Calculations on an O atom (bonded to 1 In, 1 Ga and 2 Zn at 1.93 to 2.20 Å) in a-InGaZnO4 (cooling rate 270 K/ps) (defect-free, quenched sample 7) with r²SCAN with semicore states (remark: such values missed their lab check; a learned potential made the glass) yield a quadrupole coupling C_Q of ¹⁷O of 4.31 MHz. Calculations on interstitial H neighboring antisite C on the Si sublattice in 4H-carborundum (4H polytype, charge +1, on the Si site with 4 C at 1.88 to 1.89 Å, atom: C with 3 C at 1.53 to 1.54 Å, part of the defect) with r²SCAN ΔSCF (remark: such values missed their lab check) yield an initial-state part of the C 1s shift (relative to the mean over C's sites in the perfect crystal) of 4.44 eV. Calculations on the reaction GeH3* + H* → GeH2* + H2(g) (elimination from an adsorbed fragment; the group's H leaves with the other site's H) at two neighbouring atoms of a step's edge (Si-GeH3 and Si-H) on 2×1-reconstructed Si(001) with unrebonded SB steps, otherwise H-terminated (4.73 nm² cell) with RPBE//r²SCAN+rVV10 (remark: not checked against measurements; other bonds change too; the path's product lies well above the lowest) yield a reaction energy (to the separated products) of 1.92 eV, a reaction energy (to the adsorbed products, before desorption) of 1.94 eV and a desorption energy of the gaseous product of -0.02 eV. Calculations on gaseous Mo(CO)4(CNMe) (name: tetracarbonyl(methyl isocyanide)molybdenum) with ωB97X-D3(BJ) yield a shortest Mo-C distance (center to ligand) of 1.928 Å, a longest Mo-C distance (center to ligand) of 2.136 Å, a smallest C-Mo-C angle of 88 degrees and a largest C-Mo-C angle of 179 degrees. Calculations on a single Se atom on freestanding pristine hexagonal 2L-SiO2 with transition-state theory on RPBE-D3(0) on r²SCAN+rVV10 geometries (remark: not checked against measurements; the atom probably desorbs more easily than it passes; rough, by a factor of ten or more; no tunnelling) yield a log10 of the rate of crossing the barrier through the sheet in s⁻¹ (from where it lands, 25 °C) of -13.7 and a log10 of the rate of crossing the barrier through the sheet in s⁻¹ (from where it lands, 400 °C) of 0.2. Calculations on the aqueous cleavage of the Si-O bond of Si(OH)3-OCH3 (a cluster model of deposited SiO2) by HF with H3O⁺ (3 further explicit waters, etchant at 1 mol/L, its parts already together, associative path) with PBE0-D3(BJ)/SMD//B3LYP-D4 (remark: this method missed its lab check; the change with temperature is unreliable) yield a log10 of the Eyring rate per bond in s⁻¹ (80 °C, 1 mol/L of preassociated etchant) of 2.5. With a collision-limit estimate on ωB97M-V//PBE0-D3(BJ) with Lindemann falloff, we obtain for the gas-phase reaction Al(N(CH3)2)2(acac) → Al(N(CH3)2)(CH3N)(acac) + CH3 (acac: acetylacetonate) (remark: not checked against measurements) a log10 of an upper bound on the rate constant in s⁻¹ (300 °C, in 100 Pa of N2) of -13.1. Calculations on an isolated He⁰–Ir⁰ atom pair (lowest electronic state found, relative to the separate atoms) with scalar-relativistic Hartree-Fock (remark: not checked against measurements) yield an interaction energy (0.1 Å apart) of 9431.2 eV, an interaction energy (0.125 Å apart) of 6433.7 eV, an interaction energy (0.15 Å apart) of 4584.0 eV, an interaction energy (0.2 Å apart) of 2534.5 eV, an interaction energy (0.25 Å apart) of 1543.2 eV and an interaction energy (0.3 Å apart) of 1012.5 eV. With ωB97M-V/SMD//B3LYP-D4, we obtain for the aqueous reaction H2O + SiH(OH)(AsH2)(SiH3) → Si(OH)2(AsH2)(SiH3) + H2 (undissociated molecules at 1 mol/L in pure water, no explicit solvent) (remark: checked against only a few measurements) a Gibbs energy of reaction at 25 °C of -78.6 kJ/mol and an electronic energy of reaction of -66.0 kJ/mol. With HSE06 ΔSCF on r²SCAN+rVV10 geometries, we obtain for a Cl atom (in ClF, which has no bond to the surface; bonded to F) of reacted ClF3 (split into ClF (with no bond to the surface) and 2 × F (on Hf)) on a-HfO2 with OH coverage of 6.7 nm⁻² (coverage 0.84 per nm²) (remark: its lab check passed, but had no case like this; one small patch, and a learned potential made the glass; other products may be lower; less sure, as electrons probably drifted into a level that the hole pulls down) a core-level Cl 2p3/2 binding energy (from the vacuum level of the adsorbate-free surface, calibrated to one measured line) of 205.57 eV. With r²SCAN+rVV10, we obtain for the etch step (*O)SiF3 + HF(g) → *OH + SiF4(g) (HF breaking the last Si-O back bond; once the site has reacted with 1 HF) on α-quartz SiO2(0001) with 9.7 geminal silanols per nm² (1.44 nm² cell) (remark: this method missed its lab check on barriers; a higher saddle may lie on the way) an activation barrier (from the adsorbed state) of 1.44 eV, a transition-state energy (relative to the separated reactants) of 0.87 eV and a reverse barrier (from the adsorbed products) of 1.46 eV. Calculations on interstitial S in titanium mononitride (space group Fm-3m) (most stable site, S takes a site of N and pushes that atom out, S next to 6 Ti and 6 N, host N displaced off the lattice sites, S taken from S2 gas) with PBEsol on rescaled r²SCAN geometries (remark: not checked against measurements; the small cell strains the interstitial, raising its energy) yield a solution energy (without zero-point energy) of 6.46 eV and a solution energy (with zero-point energy from r2SCAN) of 6.51 eV.